Calculated properties

Q: What does HSE06 on r2SCAN geometries give for a Ga atom (bonded to 6 O; 3.92 Å from the defect) at interstitial H (charge +1; as a hydroxyl; nearest metals Ga at 2.3 Å, Ga at 2.8 Å, Ga at 2.9 Å, Zn at 2.9 Å and Ga at 3.1 Å) in amorphous GaZnO_x (Ga/Zn = 5/1) (remark: such values missed their lab check; a learned potential made the glass)?
A: The ⁷¹Ga quadrupolar coupling constant C_Q is 5.1 MHz.

Q: What does DD-PBE0 on HSE06 geometries give for the (Li_Zn–Cu_Zn) defect complex in wurtzite zinc oxide (charge -1, spin 1/2, about Cs symmetry, nucleus: Cu with 4 O at 1.86 to 2.02 Å, part of the defect and with the most spin) (remark: not checked against measurements)?
A: The CQ(⁶³Cu) is -139 MHz.

Q: What does HISS give for the (V_O–Y_Zr) defect complex in HZO (HfZrO4) [Pc, monoclinic] (O position, neighbour shell 1 Hf + 2 Zr averaging 2.11 Å, spin moment 0 μB at q = +1, 1 μB at q = 0) (remark: this method missed its lab check)?
A: The (+1/0) thermodynamic transition level above the valence band edge is 4.52 eV and the (+1/0) thermodynamic transition level below the conduction band edge is 1.98 eV.

Task: estimate the rev-vdW-DF2 result for solid W(C8H10O2)(CO)3 (C8H10O2 has SMILES COc1cccc(OC)c1) (molecular crystal, D₂ₕ¹⁶ (Pnma), Z = 8, hypothetical, built from the Cr analogue's crystal structure with Cr swapped out).
Answer: density 2.392 g/cm3, min(a, b, c) 11.871 Å, second-longest unit-cell edge 13.680 Å and longest cell axis length 13.888 Å

Task: estimate the r²SCAN result for Si diffusion along the Σ7 (21-30)[0001] symmetric tilt grain boundary in hcp Ru (remark: this method missed its lab check).
Answer: Em of the substitutional Si–Ru vacancy pair along [0001] 2.39 eV, Em of the substitutional Si–Ru vacancy pair along [4-510] 3.23 eV and Si interstitial(cy) migration barrier along [0001] 1.02 eV

Q: What does r2SCAN with a full core hole give for an O atom (neighbours Ga at 1.94 Å (which has 4 O), Zn at 2.00 Å (4 O), In at 2.17 Å (5 O), In at 2.25 Å (5 O); 1.8 Å from the defect) at an O vacancy (charge +2; the missing O was bonded to 2 In and 1 Ga; nearest metals Ga at 1.7 Å, In at 2.5 Å, In at 2.7 Å, Zn at 3.1 Å and In at 3.4 Å) in a-InGaZnO4 (low density, 4.75 g/cc) (remark: such values missed their lab check; a learned potential made the glass)?
A: The change in oxygen K-edge X-ray absorption onset energy from that of the same atom without the defect is 0.48 eV and the O K-edge XAS spectral centroid relative to that of the same atom in the absence of the defect is 0.25 eV.

Q: What does rev-vdW-DF2 give for an ordered monolayer of C6H6O (R-OH → RO* + ½ H2, R = phenyl) on pristine Au(111) (grafting density 3.92 molecules/nm², 2 per simulation cell) (remark: without the herringbone reconstruction)?
A: The mean molecule–substrate bond count is 1.5 per molecule, the average O–Au bond length (molecule–surface) is 2.24 Å and the bond distance between the adsorbate C and the surface Au is 2.44 Å.

Task: estimate the PBEsol ΔSCF on r2SCAN geometries result for Ge on Y's site next to N on O's site in cubic Y2O3 [Ia-3] (charge 0, on the Y site with 6 O at 2.25 to 2.33 Å, atom: N with 1 Ge at 1.83 Å and 3 Y at 2.39 to 2.45 Å, part of the defect) (remark: such values missed their lab check).
Answer: N 1s core-level shift with respect to N_O in the -1 charge state 1.43 eV

Task: estimate the G0W0@ωB97X-D3(BJ)//ωB97X-D3(BJ) result for gaseous SiH(NiPr2) (name: (diisopropylamido)hydridosilicon) (remark: not checked against measurements).
Answer: binding energy of the occupied level numbered 16 from the HOMO, degenerate sets counted once 20.1 eV, binding energy of the occupied level numbered 17 from the HOMO, degenerate sets counted once 22.5 eV, binding energy of the occupied level numbered 18 from the HOMO, degenerate sets counted once 23.6 eV, binding energy of the occupied level numbered 19 from the HOMO, degenerate sets counted once 25.1 eV and binding energy of the occupied level numbered 20 from the HOMO, degenerate sets counted once 27.9 eV

Q: What does rev-vdW-DF2 give for an ordered monolayer of the thiol C10H5F17S (R-SH → RS* + H*, R = 1H,1H,2H,2H-perfluorodecyl, H* on a surface anion) on bare (1-102)-oriented α-Al2O3 substrate (grafting density 3.08 molecules/nm², 3 per simulation cell) (remark: this kind of calculation missed its lab check; such changes were mostly too negative)?
A: The coating-induced vacuum level shift without band bending is 1.16 eV.

Q: What does HSE06 give for Se_O in LiNbO3-type lithium tantalate (using elemental reference phases for the atomic chemical potentials) (remark: not checked against measurements)?
A: The formation energy (EF = Eg/2) is 5.35 eV, the favoured charge state with the Fermi energy at the middle of the band gap is 2 e, the defect formation energy ΔHD,q (q = +4, EF = EV) is -4.85 eV, the defect formation energy ΔHD,q (q = +2, EF = EV) is -0.08 eV and the defect formation energy ΔHD,q (q = 0, EF = EV) is 5.84 eV.

Task: estimate the HSE06 result for O-deficient site (V_O) with added Se close to the a-SiO2/a-InGaZnO4 interface (1.3 Å from interface 1 on the amorphous InGaZnO4 side) (remark: one site in one model).
Answer: total spin magnetisation in charge state +1 1 μ_B, d_min of the Se atom (bond to In, q = +1) 2.612 Å, IAO charge of the Se atom, charge state +1 -0.12 e and largest local magnetic moment by Hirshfeld analysis, on Se, charge state +1 0.63 μ_B

Q: What does r2SCAN+rVV10 give for the band of the bend of OH bonded to Si (mixed with the motion of the slab's own bonds; the 3rd highest in wavenumber of 3 such; one mode per cell) at the reacting site before the step O-H* + Si(nPr)(OMe)3 → O-Si(nPr)(OMe)2* + MeOH on amorphous SiO2 with 4.1 OH per nm² (1.5 nm² cell) (remark: not checked against measurements; one small patch, and a learned potential made the glass; less sure, as it couples to atoms that were held)?
A: The IR intensity per cell with the field normal to the surface is 21 km/mol.

Task: estimate the LAK on r2SCAN geometries result for an O atom (bonded to 2 Ga and 1 Zn at 1.84 to 2.01 Å) in amorphous phase of In-Ga-Zn-O with 1:3:6 cation stoichiometry (quenched sample no. 5, free of defects) (remark: such values missed their lab check; a learned potential made the glass).
Answer: NQCC C_Q for ¹⁷O 5.15 MHz

Task: estimate the harmonic transition-state theory on rev-vdW-DF2 result for the reaction Al(CH3)3* → Al(CH3)2* + CH3* on Rh(111) precovered with 1.3 hfac per nm² (1.57 nm² cell, hfac: hexafluoroacetylacetonate) (remark: this method missed its lab check on clean surfaces' barriers; an adsorbed state may be short-lived; may be too fast, as any rise to the separated fragments isn't counted).
Answer: log10 of the rate constant of the forward reaction in s⁻¹ at 200 °C 11.2, log10 of the rate constant of the forward reaction in s⁻¹ at 300 °C 11.5 and log10 of the rate constant of the forward reaction in s⁻¹ at 400 °C 11.7

Task: estimate the r²SCAN result for cation-codoped polar orthorhombic Hf0.5Zr0.5O2 containing Sc (12.5% of cation sites) and Mo (6.25% of cation sites) (fully relaxed, one Hf13Zr13Sc4Mo2O64 special quasirandom structure (SQS), single-domain, x_1 along the long axis and x_3 along P, with P referenced to fluorite) (remark: not checked against measurements).
Answer: stiffness coefficient C44 82 GPa, stiffness coefficient C55 66 GPa and stiffness coefficient C66 108 GPa

Q: What does RPBE//rev-vdW-DF2 give for the reaction ZrI4* + Al* → ZrI3* + AlI* on Al-terminated D023-ZrAl3(110) (remark: the saddle is only one stage's, and another may be higher; DFT didn't follow the whole path)?
A: The Ea relative to separately adsorbed reactants is 0.62 eV.

Q: What does LDA give for Zn0.67Mg0.33O in the flat-layer P6_3/mmc-type hexagonal structure (planarity imposed), cation sites 4.17% occupied by Sn and 4.17% vacant for charge neutrality (zero external stress, random alloy modelled by one Zn28Mg16Sn2O48 SQS) (remark: not checked against measurements)?
A: The lattice constant a is 3.416 Å and the lattice parameter c is 4.325 Å.

Q: What does r2SCAN+rVV10 on rescaled r2SCAN geometries give for interstitial Cl in HfB2 [P6/mmm] (most stable site, Cl taken from Cl2 gas) (remark: not checked against measurements)?
A: The energy of solution ΔE_sol (ZPE not included) is 12.20 eV and the ΔE_sol (with r2SCAN ZPE correction) is 12.29 eV.

Task: estimate the r²SCAN result for boundary diffusion of the substitutional-Mg/Ni-site-vacancy pair along the Σ3 (111) symmetric tilt boundary with [1-10] tilt axis in CsCl-type NiAl (remark: not checked against measurements).
Answer: energy change on moving the defect from bulk NiAl to the boundary (negative if energetically favourable) -0.75 eV

Q: What does RPBE//rev-vdW-DF2 give for the reaction SiH2I2* → SiH2I* + I* on Co/Si-terminated CoSi(100) precovered with 1.9 (Cp) per nm² (1.56 nm² cell) (remark: the barrier may be too high, as the path starts above the reactants' lowest state; the clean surface's cell may differ in width)?
A: The transition-state destabilisation relative to the clean surface, both energies referenced to the gas (positive = less stable) is 0.61 eV.

Task: estimate the r2SCAN on HSE06 geometries result for the (V_C–P_Si) defect complex in zinc-blende silicon carbide (3C polytype, charge 0, spin 1/2, about Cs symmetry, nucleus: C with 4 Si at 1.88 to 1.91 Å, 4.79 Å from the atom with the most spin, mean of 2 alike) (remark: in a test radical the isotropic part was over 25% off the all-electron value).
Answer: isotropic HFCC for ¹³C 36.8 MHz and dipolar ¹³C hyperfine coupling constant T (A∥ = a_iso + 2T) 2.89 MHz

Task: estimate the PBEsol ΔSCF on r2SCAN geometries result for the (H_i–Sr_Hf) defect complex in monoclinic hafnia (charge -1, atom: Hf with 7 O at 2.08 to 2.18 Å and 1 H at 2.36 Å, 2.4 Å from the defect) (remark: such values missed their lab check, which had only other elements; the frozen core may make Hf's shifts 10 to 20% too large).
Answer: Hf 4f core-level shift (CLS) referenced to the ideal bulk crystal -0.01 eV

Task: estimate the transition-state theory with Eckart tunneling on PBE0-D3(BJ)//ωB97X-D3(BJ) result for the gas-phase oxygen atom transfer reaction Ru(CH2CHCHCH2)(CO)2 + N2O → RuO(CH2CHCHCH2)(CO)2 + N2 (remark: the same calculation in ωB97M-V missed its lab check on rates; a far lower saddle may exist).
Answer: log10 k_HPL at 100 °C (k in cm³/molecule/s) -31.8, log10 k_HPL at 200 °C (k in cm³/molecule/s) -27.9, log10 k_HPL at 300 °C (k in cm³/molecule/s) -25.4 and log10 k_HPL at 400 °C (k in cm³/molecule/s) -23.5

Task: estimate the r2SCAN-D4//rev-vdW-DF2 result for the sublimation Ti2(C7H17N2O)4O2(s) → Ti2(C7H17N2O)4O2(g) (C7H17N2O has SMILES CN(C)CC([O-])CN(C)C) (crystalline molecular solid, C2/c, 2 formula units per primitive unit cell, crystallographic disorder removed in the model) (remark: the same calculation in rev-vdW-DF2 missed its lab check on differences between like compounds).
Answer: sublimation energy at 0 K without ZPE 173.2 kJ mol⁻¹, latent heat of sublimation at 298 K, estimated by subtracting 2RT from the static energy 168.2 kJ mol⁻¹ and ΔE_disp (D4 part of the static sublimation energy) 118.3 kJ mol⁻¹

Q: What does LAK on r2SCAN geometries give for a Ga atom (bonded to 5 O; 3.32 Å from the defect) at an O vacancy (charge +2; the missing O was bonded to 1 In, 2 Ga and 1 Zn; nearest metals In at 2.4 Å, Ga at 2.5 Å, Zn at 2.7 Å, Ga at 2.8 Å and Zn at 3.2 Å) in amorphous phase of In-Ga-Zn-O with 1:4:1 cation stoichiometry (remark: such values missed their lab check; a learned potential made the glass; includes a lasting rearrangement of the glass)?
A: The ⁷¹Ga quadrupolar coupling constant C_Q is -13.2 MHz.

Q: What does PBEsol (partly with r2SCAN force constants) + T-matrix and Boltzmann transport give for Ni_i in β-gallium(III) oxide (q = +2, S = 2/2, without phonon–carrier scattering, orientational average) (remark: the same calculation in r2SCAN missed its lab check on dopants that give free carriers; the defect's scattering is probably a little low; leaves out scattering by the defect's spin or reorientation)?
A: The κL at 300 K with 1 × 10¹⁷ defects/cm³ is 17.0 W/m·K, the lattice thermal conductivity κL (300 K, 1e18 defects/cm³) is 16.9 W/m·K, the phononic thermal conductivity at 300 K with 1 × 10¹⁹ defects per cubic centimetre is 16.3 W/m·K, the lattice thermal conductivity κL (300 K, 1e20 defects/cm³) is 12.8 W/m·K and the κL at 300 K with 1 × 10²¹ defects/cm³ is 6.82 W/m·K.

Q: What does PBEsol give for the ledge along [0001] on the (10-10)-oriented surface of cobalt (Co) [P63/mmc, hexagonal] ((2-1-10) vicinal slab, no reconstruction, step height 1 layer, terrace width 3.7 Å, short first interlayer spacing on the terrace, second-lowest-energy step-edge termination (PBEsol), minimum coordination number 5 at Co, evaluated at the Co site of coordination number 5 within 2.92 Å)?
A: The displacement u⊥ from the bulk lattice site (normal to the vicinal plane, positive outwards) is -0.21 Å, the average bond length change relative to bulk is -4.4 %, the centre of the occupied d band (εd − EF) is -2.04 eV and the local magnetic moment is 1.91 μ_B.

Q: What does binary-encounter-Bethe (BEB) theory on G0W0 levels//ωB97X-D3(BJ) give for gaseous Ta(NtBu)Cl3 (name: (tert-butylimido)trichlorotantalum) (remark: not checked against measurements)?
A: The Maxwellian electron-impact ionization rate coefficient at Te = 2 eV is 5.1e-16 m³/s, the Maxwellian electron-impact ionization rate coefficient at Te = 3 eV is 4.9e-15 m³/s, the Maxwellian electron-impact ionization rate coefficient at Te = 5 eV is 3.5e-14 m³/s and the Maxwellian electron-impact ionization rate coefficient at Te = 10 eV is 1.9e-13 m³/s.

Task: estimate the r²SCAN result for an O atom (bonded to 2 In and 2 Zn; 2.88 Å from the defect) at an O vacancy with one H 3.8 Å away (charge -1; as H on metal; the missing O was bonded to 1 Ga and 2 Zn; the metals nearest to the vacant site are In at 1.6 Å, In at 1.8 Å, Zn at 1.9 Å, Zn at 3.5 Å and In at 3.6 Å) in amorphous phase of In-Ga-Zn-O with 5:1:3 cation stoichiometry (remark: such values missed their lab check; a learned potential made the glass; it may ionize in a larger cell; metals trap two of the electrons, and in HSE06 such forms are almost never as stable as charge +1).
Answer: NQCC C_Q for ¹⁷O 1.92 MHz and asymmetry parameter η of the electric field gradient tensor 0.30

Task: estimate the r2SCAN on HSE06 geometries result for Al on Si's site next to O on N's site in Si2N2O [Cmc21] (charge +1, spin 1/2, about C1 symmetry, nucleus: O with 2 Si at 1.61 to 1.64 Å, 2.72 Å from the atom with the most spin) (remark: in a test radical the isotropic part was over 25% off the all-electron value).
Answer: ¹⁷O A_iso -4.34 MHz and ¹⁷O anisotropic hfi parameter (A∥ − a)/2 -5.94 MHz

Q: What does HSE06 give for the (Sc_Al–Li_Al) defect complex in wurtzite aluminum nitride [P63mc, hexagonal] (charge -1, spin 1/2, about Cs symmetry, nucleus: N with 4 Al at 1.89 to 1.91 Å, 2.89 Å from the atom with the most spin, mean of 2 alike)?
A: The isotropic hyperfine parameter A_iso of ¹⁴N is 3.68 MHz, the axial part b of the ¹⁴N hyperfine interaction (A∥ = a_iso + 2b) is 2.35 MHz, the ¹⁴N nuclear quadrupole coupling constant is -0.14 MHz, the ηQ is 0.89, the atomic spin population (Voronoi partitioning) is 0.040 electrons and the integrated s spin density inside the atomic PAW sphere is 0.002 electrons.